DFT results

| Crystal | Symmetry | Case | Functional | Computed band gap [eV] |
|---|---|---|---|---|
| NiPtO3 | No. 148 | - | PBEsol | 0.86 |
| Mg2ZnHgSSe3 | No. 6 | P = 2 GPa | HSE06 | 1.95 |
| Ge2SnSiO8 | Pmmm | +2% uniaxial strain along [001] | HSE06 | 3.39 |
| Ga2AlP3 | No. 22 | - | HSE06 | 0.00 |
| Ba2ScBiO6 | No. 148 | - | TASK | 2.75 |
| C28H32ZnO9 | No. 5 | with the lattice vectors of C28H32CdO9 | rVV10 | 2.73 |
| MgCdSn2O4 | Pmm2 | - | HSE06+D3 | 0.93 |
| Nb2MoO6 | P-31m | - | WC | 0.00 |